DFT results

Calculations on SiMe3Cl adsorbed on hydroxylated monoclinic ZrO2(-111), with 4.5 bridging OH per nm² (molecular adsorbate, areal density 0.75 nm⁻²) with r2SCAN+rVV10 (remark: at best metastable, as a reacted form is lower in r2SCAN+rVV10) yield a shortest bond from adsorbate Cl to surface Zr of 3.04 Å and a largest Δr(Si–Cl) upon adsorption of 0.023 Å.